| crystal | space group | case | measured | theory | remark | surface energy σ [J m⁻²] |
|---|---|---|---|---|---|---|
| RuNiAl6 | P-6m2 | (11-20) surface, 4.2 Å film | - | PET-OMat-S (machine-learned potential) | - | 1.3 |
| tetragonal tungsten disilicide | - | (001) slab, 3.9 Å film | - | revPBE | doubtful: it includes the strain energy of another functional's geometry | 2.3 |
| Hf₄C₃N | R3̄m | (112̄0) slab, 8.2 Å film | - | r2SCAN meta-GGA | doubtful: it includes the strain energy of another functional's geometry | 3.7 |
| MnP-type PdGe | Pnma | (010) surface, 3.5 Å film | - | r2SCAN meta-GGA | - | 1.0 |
| bismuth disulfide | C2/m | (001) slab, 13.2 Å film | - | WC | doubtful: it includes the strain energy of another functional's geometry | 0.3 |
| Mg₄ZnO₅ | Immm | (001) slab, 14.8 Å film | - | DFT (PBE) | doubtful: it includes the strain energy of another functional's geometry | 2.1 |
| HfO2 | Pca21 | (010) surface, 15.0 Å film | - | CHGNet 0.3.0+D3(BJ) (machine-learned potential) | - | 1.9 |
| TiGeSi | P2₁/c | (010) slab, 9.8 Å film | - | r2SCAN meta-GGA | doubtful: it includes the strain energy of another functional's geometry | 1.9 |
| titanium dioxide-II | Pbcn | (010) slab, 5.6 Å film | TiO2 (rutile, P42/mnm): mean surface energy 2.2 J/m² (surface enthalpy) | DFT (PBEsol) | doubtful: it includes the strain energy of another functional's geometry | 1.0 |
| WSiC₂ | P6₃mc | (112̄0) slab, 4.6 Å film | - | DFT (PBEsol) | - | 2.2 |
| MnNiAl | P6₃/mmc | (112̄0) slab, 6.2 Å film | - | DFT (PBE) | - | 1.9 |
| antifluorite potassium telluride | - | (111) slab, 9.5 Å film | - | PET-OMAD-S+D3(BJ) (machine-learned potential) | - | 0.3 |